Simulation summary

We ran r²SCAN on Co at the Σ9 symmetric tilt grain boundary with [1-10] tilt axis and (114) habit plane in fcc Rh (solute replacing Rh at the GB plane, 1.23 nm² of boundary per solute atom) (remark: this method missed its lab check) and found that its impurity segregation energy with respect to the substitutional position in bulk Rh (negative = attractive) is -0.15 eV.